With r2SCAN, we obtain for triclinic Li4MoO5 (No. 2) an O a-axis RMS displacement at 298 K of 0.078 Å, an rms displacement of O along the b axis at 298 K of 0.084 Å and a root mean square atomic displacement (O, ∥ c, 298 K) of 0.079 Å.

Calculations on orthorhombic Ca2MgAsP (No. 36) with r2SCAN yield an As a-axis RMS displacement at 298 K of 0.085 Å, an rms displacement of As along the b axis at 298 K of 0.092 Å, a root mean square atomic displacement (As, ∥ c, 298 K) of 0.087 Å, a P a-axis RMS displacement at 298 K of 0.079 Å, an rms displacement of P along the b axis at 298 K of 0.093 Å and a root mean square atomic displacement (P, ∥ c, 298 K) of 0.110 Å.